Simulation summary

DFT-r2SCAN gives Au2InBS4 (I-4, No. 82) (with the lattice vectors of Ag2InBS4) a computed smallest direct gap of 0.629 eV.
DFT-PBEsol predicts that Re3Se2Te4 (P-6m2, No. 187) has a density of states within about 0.2 eV of the Fermi level of 0.836 states/eV per atom, a spin polarisation near the Fermi level of 30.56 % and a largest spin moment on one atom of 0.745 μB.
SOGGA predicts that HfCo2NiSi5 (P3m1) (-0.8% uniaxial strain along [0001]) has a density of states within about 0.2 eV of the Fermi level of 0.397 states/eV per atom, an energy relative to the unstrained cell of 0.473 meV/atom and a uniaxial stress, positive in tension of -1.146 GPa.
MEAM (force field) gives Co4Pd (I4/mmm) a volume of 11.8 Å³/atom.
DFT-r2SCAN predicts that GaInO3 (P2/m, No. 10) (remark: doubtful) has a hole mass (harmonic mean over directions) of 2.066 m_e.
MGGAC predicts that MnFeNi4Ga2 (P4/mmm, No. 123) has a density of states within about 0.2 eV of the Fermi level of 0.307 states/eV per atom, a spin polarisation near the Fermi level of 6.64 % and a largest spin moment on one atom of 3.795 μB.
vdW-DF2 gives NbGe2 (niobium digermanide) (I4/mmm, No. 139) (under biaxial strain of +1.5% in the (001) plane) a density of states within about 0.2 eV of the Fermi level of 0.424 states/eV per atom, a mean Fermi velocity of 5.595 10⁵ m/s, an energy relative to the unstrained cell of 5.555 meV/atom and a mean in-plane stress, positive in tension of 3.177 GPa.
DFT-PBEsol gives Ti3Si5C8 (P3m1) (+1% biaxial strain in the (11-20) plane) a volume of 11.5 Å³/atom.
DFT-PBEsol predicts that BaPbHgO2Cl2 (Cm, No. 8) has a shear modulus (Hill average) of 13.91 GPa, a Young's modulus (Hill average) of 37.13 GPa, a Poisson's ratio (Hill average) of 0.335, a longitudinal speed of sound in a polycrystal of 2.879 km/s and a transverse speed of sound in a polycrystal of 1.436 km/s.
rVV10 gives CdPb2Br6 (R-3m, No. 166) an elastic constant C13 of 13.33 GPa, an elastic constant C33 of 24.63 GPa, an elastic constant C44 of 7.81 GPa and a Poisson's ratio (Hill average) of 0.324.
DFT-r2SCAN predicts that Hg4Ag5 (I4/mmm, No. 139) has a volume of 19.6 Å³/atom.
DFT-PBEsol gives MoB-type tungsten monoboride (+4.5% axial strain along [100] at fixed cross-section) a density of states within about 0.2 eV of the Fermi level of 0.320 states/eV per atom, an energy relative to the unstrained cell of 33.34 meV/atom and a uniaxial stress, positive in tension of 22.13 GPa.
r2SCAN+D3(BJ) gives HfSn2SSe5 (P3m1, No. 156) (uniaxially strained by +1.5% along [1-100]) a volume of 25.6 Å³/atom.
DFT-r2SCAN predicts that ZnHg2SSe2 (P3m1, No. 156) (at 3 GPa) has a computed band gap of 0.00 eV.
DFT-PBEsol gives Ca2Sr2SiGe (P-4m2, No. 115) a shear modulus (Hill average) of 19.81 GPa, a Young's modulus (Hill average) of 49.75 GPa, an elastic constant C11 of 58.99 GPa, an elastic constant C12 of 29.38 GPa and an elastic constant C13 of 13.44 GPa.
rVV10 gives C14H14N4O4 (P-1, No. 2) (under biaxial strain of -1.5% in the (001) plane) an energy relative to the unstrained cell of 0.261 meV/atom and a mean in-plane stress, positive in tension of -0.286 GPa.
DFT-PBEsol predicts that SrMgO4 (C2, No. 5) has a mean electron mass of 1.33 m_e.
DFT-PBEsol gives W2MnRu3 (P4/mmm, No. 123) (remark: not the ground state) an energy of formation of 0.08 eV/atom.
HISS gives Li10SiP2Se12 (P42mc, No. 105) (uniaxially strained by +0.5% along [100]) a computed band gap of 2.88 eV.
DFT-r2SCAN gives La2GaAl2Sn (Ama2, No. 40) an energy of formation of -0.72 eV/atom.
DFT-PBEsol predicts that Li4NCl (R-3m, No. 166) (under biaxial strain of -1.5% in the (10-10) plane) has a strain normal to the (10-10) plane of 0.712 %.
LAK gives CuCNTe (P63mc, No. 186) an onset of strong absorption (10 per μm) of 3.085 eV, a reflectance at 589 nm of 18.21 %, a refractive index at 589 nm of 2.466, an extinction coefficient at 589 nm of 0.216, a refractive index at 193 nm of 1.848 and an extinction coefficient at 193 nm of 1.242.
SevenNet-l3i5+D3(BJ) (machine-learned potential) predicts that C6H6ClNO (P21, No. 4) (remark: doubtful: it relaxed to a cell whose proportions differ from the given one's by over 8%) has an energy of formation of -0.23 eV/atom.
DFT-r2SCAN predicts that Fe3Ni2 (P4/mmm, No. 123) has an energy of formation of -0.07 eV/atom.